Computed values

crystal; symmetry; theory; remark; result
CsTlBr4; P212121, No. 19; r²SCAN+rVV10; -; "calculated least direct gap 2.13 eV; calculated band gap with spin-orbit coupling 2.06 eV"
RbCO2F; P21/m, No. 11; r2SCAN; -; "field gradient Vzz (O) -11.9 ×10²¹ V/m²; field gradient's asymmetry (O) 0.72; quadrupole coupling size (O) 7.35 MHz; highest NQR line (O) 2.04 MHz; field gradient Vzz (F) 21.3 ×10²¹ V/m²; field gradient's asymmetry (F) 0.27"
Sc6SiTe5; C2/m, No. 12; r2SCAN; -; "elastic constant (C44) 45.5 GPa; elastic constant (C55) 45.5 GPa; elastic constant (C66) 36.1 GPa; elastic constant (C15) -11.6 GPa; elastic constant (C25) 9.8 GPa; elastic constant (C35) -0.2 GPa"
BaIn2Sn4; Cmmm; r2SCAN; -; "electrons per atom (filled shells, Ba 5p) 6.0; band centre from the Fermi level (filled shells, Ba 5p) -14.52 eV; electrons per atom (filled shells, In 5s) 1.2; band centre from the Fermi level (filled shells, In 5s) -5.55 eV; electrons per atom (filled shells, In 5p) 2.1; band centre from the Fermi level (filled shells, In 5p) -3.41 eV"
LaIr2; Fd-3m, No. 227; r2SCAN; metallic, and in good metals electrons carry most of the heat; "electronic thermal conductivity by Wiedemann Franz at 300 K 14 W/(m K); bulk over shear modulus 2.74; longitudinal sound speed 4.27 km/s; transverse sound speed 2.12 km/s; mean sound speed 2.38 km/s; Debye temperature 265 K; minimum lattice thermal conductivity 0.66 W/(m K)"
SnMoF6; C2/m, No. 12; r²SCAN+U; -; "electrons per atom (filled shells, F 2p) 5.6; band centre from the valence band top (filled shells, F 2p) -4.61 eV"
Pt6ZnAl; P4/mmm; r2SCAN; -; "mean Bader charge (Pt) -0.50 e; mean Bader charge (Zn) 0.79 e; mean Bader charge (Al) 2.21 e"
NbVWMo2; P21/m; r2SCAN; -; formation energy -0.07 eV/atom
Ag2MnPdCl6; R3, No. 146; r²SCAN+U; -; "nearest neighbours (Mn–Cl) 2.51 Å; nearest neighbours (Pd–Cl) 2.53 Å; nearest neighbours (Ag–Cl) 2.60 Å"
NaScF4; P31, No. 144; r2SCAN; -; hydrostatic bulk modulus 66.0 GPa
TiNbFe4; P-3m1, No. 164; r2SCAN; -; "magnetisation 1.15 T; spin polarisation at Fermi level 31 %"
PtSbTe; Pmn21; r²SCAN+rVV10; -; "absorption of a small sphere in water (400 to 700 nm) 11 μm²/μm³; absorption of a small sphere in water (700 to 1350 nm) 7.7 μm²/μm³"
Ag2Hg3US6; C2/m, No. 12; r²SCAN+rVV10; -; formation energy -0.49 eV/atom
CaCeInCl6; P-31c, No. 163; r²SCAN+U; -; magnetisation 0.039 T
AcH2Br; P-3m1, No. 164; r²SCAN+rVV10; -; hole mass (in the ab plane) 0.47 m_e
Ta2Ga3Al; C2/m, No. 12; r2SCAN; -; "unscreened plasma energy of free electrons 3.39 eV; least unscreened plasma energy over polarisations 1.99 eV; lowest plasmon 17.36 eV; sunlight absorbed by an opaque piece 43 %; daylight through a 10 nm film 18 %; width of hyperbolic range 0.00 eV"